Calculated properties

Crystal & Case & Method & Remark & Reaction energy before product desorption, relative to the separated reactants, with the surface annealed [eV] \\
\hline
clean amorphous HfO2 & reaction MoF6 → MoF5* + F*, surface cell area 1.19 nm² & r²SCAN+rVV10 & not checked against measurements; one patch of a glass that a learned potential made & -3.57 \\